Calculated properties

1. SrZnPF in P4/nmm, T/K = 600: DFT (r2SCAN) lattice contribution to the thermal conductivity 2.9 W m-1 K-1, phonon thermal conductivity of the isotopically pure crystal 2.9 W m-1 K-1, phonon thermal conductivity for a grain size of 100 nm 2.3 W m-1 K-1, lattice thermal diffusivity (D_lat) 1.3 mm²/s, constant-volume volumetric heat capacity ρc_v 2.23 MJ/(m³ K), heat-capacity-weighted anharmonic linewidth-to-frequency ratio in percent 4.8
2. rhombohedral perovskite KNbO3, holes: r2SCAN+SOC maximum power factor per unit relaxation time (PF/τ) at room temperature 39 ×10¹⁰ W/(m K² s), maximum power factor per unit relaxation time (PF/τ) at 600 K 70 ×10¹⁰ W/(m K² s), maximum power factor per unit relaxation time (PF/τ) at 900 K 91 ×10¹⁰ W/(m K² s)
3. La3MnGaSe7 in P63: r2SCAN+rVV10 heat of formation -1.81 eV atom⁻¹
4. BaAg2SiSe2S2 in C2: r2SCAN+rVV10 and r2SCAN band center of the strongest IR absorption 505 cm⁻¹, infrared intensity IIR of the strongest IR-active phonon 598 km/mol, total infrared intensity 2141 km/mol, maximum polar-mode LO frequency ωLO 531 cm⁻¹
5. SrRuN3 in P2/m, at 600 K: DFT (r2SCAN) (remark: metallic, and in good metals electrons carry most of the heat; the lattice part leaves out scattering by electrons, so may be too high) phonon thermal conductivity along the a axis 2.1 W m-1 K-1, lattice contribution to the b-axis thermal conductivity 1.1 W m-1 K-1, κL,c 2.0 W m-1 K-1
6. Ba2Cu2FeF12 in P-1: hybrid DFT (HSE06) high-frequency dielectric constant ε∞ 5.09, index of refraction (n) 2.26, Δn 1.511, optical reflectivity at photon energies below Eg 0.149, electronic polarizability αe 31.1 Å³ per formula unit
7. Ca3InP3 in Pnma, T/K = 300: DFT (r2SCAN) phonon thermal conductivity along the a axis 1.6 W m-1 K-1, lattice contribution to the b-axis thermal conductivity 3.3 W m-1 K-1, κL,c 1.8 W m-1 K-1
8. Ca2NiPt2 in Immm: DFT (r2SCAN) (1/ρ)(dρ/dT) at room temperature 0.35 % per K, volume resistivity at 77 K 2.6 μΩ·cm, 300 K resistivity of a 8 nm line along the most conductive of the three axes 25 μΩ·cm, current-weighted carrier mean free path ℓ (300 K) 18 nm, Drude relaxation time at room temperature 29 fs, electron thermal conductivity ke at room temperature (WF law) 51 W m-1 K-1
9. YAlWO6 in P-31c, at 600 K: DFT (r2SCAN) cubic anharmonic force as a percentage of the harmonic force at classical thermal displacements 20, percentage contribution of four-phonon processes to the scattering of heat-carrying phonons 7, percentage contribution of tunneling to thermal conductivity 18
10. Rb3BP2 in C2/c: r2SCAN+rVV10 root-mean-square displacement of Rb along one axis at 298 K 0.169 angstrom, root-mean-square displacement of B along one axis at 298 K 0.133 angstrom, root-mean-square displacement of P along one axis at 298 K 0.158 angstrom
11. Zn2GaO2N in Cmc21, electrons: r2SCAN+SOC maximum power factor per unit relaxation time (PF/τ) at room temperature 1.7 ×10¹⁰ W/(m K² s), maximum power factor per unit relaxation time (PF/τ) at 600 K 4.8 ×10¹⁰ W/(m K² s), maximum power factor per unit relaxation time (PF/τ) at 900 K 8.7 ×10¹⁰ W/(m K² s)
12. MgCd2Te3 in Cc, holes: HSE06+SOC S at carrier concentration 1e+18 cm⁻³ and T = 900 K 642 uV/K, S at carrier concentration 1e+19 cm⁻³ and T = 900 K 444 uV/K, S at carrier concentration 1e+20 cm⁻³ and T = 900 K 252 uV/K, S at carrier concentration 1e+21 cm⁻³ and T = 900 K 91 uV/K